First-principles data

[r²SCAN+rVV10] otherwise H-covered Si(001)-(2×1) with SB steps (rebonded), reaction Si2H6(g) → Si2H5* + H* (dissociative adsorption) at the two atoms of the upper terrace's last dimer (bare Si and bare Si), surface supercell of 4.73 nm² (remark: a bare dimer is flat rather than buckled in some state): d(Si–Si) at the TS (bond formed) = 2.92 Å, d(H–Si) at the TS (bond formed) = 1.62 Å, d(Si–H) at the TS (bond cleaved) = 1.68 Å, νi(TS), lower bound = 106 cm^-1
[r²SCAN+rVV10] clean Si-terminated Ge(001)-(2×1), reaction Si2H6(g) → SiH3* + SiH3* (dissociative adsorption; the two halves go to the two atoms of one dimer) at whichever two nearby dimer atoms give the lowest path (bare Si and bare Si), surface supercell of 2.56 nm²: Si-Si distance at the transition state (a bond that the reaction forms, shorter of two) = 2.54 Å, Si-Si distance at the transition state (a bond that the reaction forms, longer of two) = 2.83 Å, TS bond length of the Si–Si bond that is cleaved = 2.53 Å, νi(TS), lower bound = 216 cm^-1
[r²SCAN+rVV10] clean Si(001)-(2×1) with one Ga atom in the nearest equivalent top-layer site not bonded to the reaction site, reaction Si2H6(g) → Si2H5* + H* (dissociative adsorption) at the two atoms of one dimer (bare Si and bare Si), surface supercell of 2.36 nm²: d(Si–Si) at the TS (bond formed) = 2.94 Å, d(H–Si) at the TS (bond formed) = 1.63 Å, d(Si–H) at the TS (bond cleaved) = 1.68 Å, νi(TS), lower bound = 152 cm^-1